Within DFT-HSE06, Rb$_3$Ag$_3$As$_2$ [R$\bar{3}$m] is found to have a modulus of rigidity (Hill average) of 8.68 GPa, an isotropic Young's modulus in the Voigt–Reuss–Hill (VRH) scheme of 22.85 GPa, an elastic stiffness constant C$_{11}$ of 33.90 GPa, an elastic stiffness constant C$_{12}$ of 9.93 GPa, an elastic stiffness constant C$_{13}$ of 15.16 GPa and an elastic stiffness constant C$_{33}$ of 40.69 GPa. BaPbMgF6 [Cmcm] was studied in DFT-r2SCAN, where its formation energy per atom equals -3.58 eV/atom. A (001) thin film of NiAu (roughly 14 Å in thickness, outermost Au sites occupied by Ag) was studied in MS0, where its magnetic moment equals 0.35 Bohr magnetons per atom. Within SevenNet-l3i5 (machine-learned potential), a neutral Ge-on-Ti antisite in YTiGe [I4/mmm] (30-atom cell, from the pure elements) is found to have a defect formation energy of -0.01 eV. Within DFT-r2SCAN, ordered Si$_{0.5}$Sn$_{0.5}$(100) [Pmna] (4.2 Å thick hydrogen-passivated film) is found to have a valence band maximum below the vacuum level of 5.13 eV. Within BEEF-vdW, TaNb$_6$Ru$_7$(100) [C2/m] (thickness t = 9.2 Å) is found to have an electron work function of 4.27 eV. RhPt$_4$(0001) [R$\bar{3}$m] (thickness t = 11.2 Å) was studied in r²SCAN+SOC, where its D(E) averaged from about 0.2 eV below to about 0.2 eV above E$_F$ equals 1.599 states/eV per atom. Within rVV10, FeCo$_3$Al$_2$ [P4/mmm] is found to have a D(E) averaged from about 0.4 eV below to about 0.4 eV above E$_F$ of 0.501 states/eV per atom, a spin polarization near E$_F$ of -10.41 % and a maximum spin magnetic moment on a single atom of 2.766 Bohr magnetons. Sr2CuFeO3S [P4/nmm] was studied in PBEsol+DMFT, where its largest screened d-shell local moment in the paramagnetic phase equals 4.647 Bohr magnetons and its highest instantaneous on-site magnetic moment of the d electrons equals 4.679 Bohr magnetons. A (100) thin film of TiMo$_2$Al$_2$ (around 10 Å in thickness, indices relative to the ordered structure's axes, outermost Al exchanged for Ge) was studied in HISS, where its D(E) averaged from about 0.2 eV below to about 0.2 eV above E$_F$ equals 0.442 states/eV per atom. Within HLE17, a neutral O vacancy defect (site 4 of 4) in YTiSi$_2$O$_7$ [C2] (supercell size: 33 atoms) is found to have a net spin magnetisation per cell of 3 Bohr magnetons and a maximum spin magnetic moment on a single atom of 0.973 Bohr magnetons. Within r²SCAN+rVV10, a neutral Al-on-In antisite (site 1 of 3) in In3Al5PAs7 [R3m] (48-atom cell, from the pure elements) (remark: doubtful: it includes the strain energy of another functional's geometry) is found to have a defect formation energy of -0.66 eV. Within WC, Pd incorporated on the Si sublattice (12-fold site) in TiSi$_2$ [C2/c] (1 out of 20) is found to have a D(E) averaged from about 0.4 eV below to about 0.4 eV above E$_F$ of 0.361 states/eV per atom. Within rev-vdW-DF2, a neutral W vacancy defect (site 3 of 3) in NbW$_3$SSe$_7$ [Pm] (relative to the pure elements, supercell of 24 atoms) (remark: doubtful: it includes the strain energy of another functional's geometry) is found to have a defect formation energy of 4.17 eV. Sr$_3$Fe$_2$SnO$_9$ [P$\bar{3}$m1] was studied in DFT (LDA), where its magnetic moment equals 0.45 Bohr magnetons per atom. An atomically thin sheet of ordered InTe$_{0.5}$Se$_{0.5}$ [P6$_3$mc] (2 monolayers) was studied in rev-vdW-DF2, where its calculated smallest direct gap equals 0.758 eV.